Calculated properties

With MS2, we obtain for a neutral vacancy on the As sublattice (site 2 of 5) in Al1 As5 Ga4 [R3m, rhombohedral] (pure-element reservoirs, 30-atom supercell) (remark: doubtful: it includes the strain energy of another functional's geometry) a defect formation energy of 3.68 eV.
Calculations on a neutral Ga antisite on the In site (next to 1 As and 3 P) in As2 Ga2 In3 P3 [Cm, monoclinic] (pure-element reservoirs, 30-atom supercell) with r2SCAN+SOC (remark: doubtful: it includes the strain energy of another functional's geometry) yield a defect formation energy of 0.02 eV.
Calculations on a neutral Mo-on-Ta antisite (site 2 of 2) in TaMoN2 [P3m1] (32-atom cell, from the pure elements) with vdW-DF-C09 (remark: doubtful: it includes the strain energy of another functional's geometry) yield a defect formation energy of 0.75 eV.
With MACE-MPA-0 (machine-learned potential), we obtain for a neutral vacancy on the Zn sublattice (site 1 of 2) in Mg2 O5 Zn3 [Imm2, orthorhombic] (pure-element reservoirs, 30-atom supercell) a defect formation energy of 4.53 eV.
Calculations on a neutral Mo antisite on the Se site in Mo1 Se1 Te3 W1 [P3m1, trigonal] (pure-element reservoirs, 24-atom supercell) with SevenNet-l3i5 (machine-learned potential) (remark: doubtful: it includes the strain energy of another functional's geometry) yield a defect formation energy of 3.58 eV.
Calculations on a neutral vacancy on the O sublattice (5-fold site) in Ba2 Cu3 Lu1 O6 [P4/mmm, tetragonal] (pure-element reservoirs, 48-atom supercell) with SevenNet-l3i5 (machine-learned potential) yield a defect formation energy of 3.94 eV.
Calculations on a neutral vacancy on the C sublattice (site 2 of 4) in C4 Nb1 Si3 [R3m, rhombohedral] (pure-element reservoirs, 32-atom supercell) with r2SCAN meta-GGA yield a defect formation energy of 1.01 eV.
Calculations on a neutral P-on-Al antisite (next to 3 As and 1 P) in Al3PAs2 [P3m1] (under +1.2% of biaxial strain in the (0001) plane ({111} on the underlying cubic axes), 24-atom cell, from the pure elements) with DFT-LDA (remark: doubtful: it includes the strain energy of another functional's geometry) yield a defect formation energy of 2.46 eV.